{"compound": "vapor-phase ligand metathesis of Sn(CH3)3Cl with Al(CH3)3 giving Sn(CH3)4 and Al(CH3)2Cl", "method": "ωB97X-D3(BJ)", "S(products) − S(reactants) at 298 K and 1 bar [J/(mol K)]": -7.4, "reaction zero-point energy change ΔE_ZPE [kJ/mol]": 2.8}
{"compound": "amorphous In-Ga oxide (In:Ga = 1:1)", "system": "Ga atom (neighbours O at 1.82, 1.87, 1.93 and 2.33 Å; H at 1.55 Å; nearest metal Ga at 3.01 Å; 1.55 Å from the defect) at interstitial H (charge -1; as H on metal; nearest metals Ga at 1.5 Å, Ga at 1.7 Å, Ga at 2.9 Å, In at 3.0 Å and In at 3.3 Å)", "method": "r²SCAN", "remark": "such values missed their lab check; a learned potential made the glass; usually not the lowest form at this charge; the sign means little, as η is near 1", "⁷¹Ga C_Q [MHz]": -19.0, "quadrupole asymmetry parameter η": 0.91}
{"compound": "baddeleyite (ZrO2)", "system": "Y_Zr-F_O, charge -1, spin 1/2, on the O site with 3 Zr at a mean 2.09 Å, about C1 symmetry, nucleus: Zr with 7 O at 2.06 to 2.25 Å, 3.4 Å from the atom with the most spin", "method": "r²SCAN on HSE06 geometries", "remark": "not checked against measurements", "⁹¹Zr quadrupole coupling constant C_Q [MHz]": -26.6}
{"compound": "Ge", "system": "Vac_Ge-P_Ge, net spin 1 μB at charge -2 and 0 μB at charge -3", "method": "HSE06", "remark": "less sure for a partly filled level", "triple acceptor level (2-/3-) above E_v [eV]": 0.59, "triple acceptor level (2-/3-) below E_c [eV]": 0.20}
{"compound": "the gas-phase ligand exchange TaH3Cl2 + SiH4 → TaH4Cl + SiH3Cl", "method": "transition-state theory with Eckart tunneling on CCSD(T)//ωB97X-D3(BJ)", "remark": "not checked against measurements; its basis overbinds saddles with such heavy atoms, so the barrier is probably too low", "log10 of the bimolecular rate constant in cm³/(molecule·s) at 100 °C (high-pressure limit)": -26.9, "log10 of the bimolecular rate constant in cm³/(molecule·s) at 200 °C (high-pressure limit)": -23.6, "log10 of the bimolecular rate constant in cm³/(molecule·s) at 300 °C (high-pressure limit)": -21.9, "log10 of the bimolecular rate constant in cm³/(molecule·s) at 400 °C (high-pressure limit)": -20.7}
{"compound": "HfZrO4", "space_group": "#7", "system": "Y_Hf-F_O, polar orthorhombic phase, Hf and Zr in alternate (001) planes, charge -1, spin 1/2, on the O site with 1 Hf and 2 Zr at a mean 2.11 Å, about C1 symmetry, nucleus: F with 2 Zr at 2.18 to 2.23 Å and 1 Y at 2.32 Å, part of the defect, 2.18 Å from the atom with the most spin", "method": "r²SCAN on HSE06 geometries", "remark": "this charge is never the stable one; in a test radical the isotropic part was over 25% off the all-electron value", "a_iso(¹⁹F) [MHz]": 5.01, "anisotropic hf coupling A_aniso of ¹⁹F (A∥ = A_iso + 2A_aniso) [MHz]": 6.59}
{"compound": "near-interfacial O_i defect in an a-HfO2/a-InGa3Zn2O8 stack", "system": "0.4 Å into the amorphous InGa3Zn2O8 from interface 2, bonded to 1 Ga + 1 Hf + 1 O at charge 0, bonded to 1 Ga + 2 Hf + 1 Zn at charge -2, Fermi level at the VBM of amorphous InGa3Zn2O8, against O2 molecules", "method": "r²SCAN", "remark": "one site in one model; not checked against measurements", "ΔH_f (q = 0) [eV]": 0.44, "ΔH_f (q = -1) [eV]": 1.56, "ΔH_f (q = -2) [eV]": 2.32}
{"compound": "amorphous Ga-Zn oxide (Ga:Zn = 5:1)", "system": "O atom (bonded to 2 Ga and 1 Zn; 2.86 Å from the defect) at interstitial H (charge -1; as a hydroxyl; nearest metals Ga at 2.3 Å, Ga at 2.4 Å, Ga at 2.4 Å, Zn at 2.7 Å and Ga at 3.1 Å)", "method": "r²SCAN", "remark": "not checked against measurements; a learned potential made the glass; metals trap two of the electrons; includes a lasting rearrangement of the glass; without the cell's charged background, about 0.2 eV higher per unit of positive charge; with the core hole its sign may differ", "initial-state O 1s core-level shift (CLS) from the mean O binding energy in the defect-free film [eV]": 0.05, "initial-state oxygen 1s core-electron binding energy minus that of the same atom without the defect [eV]": 0.08}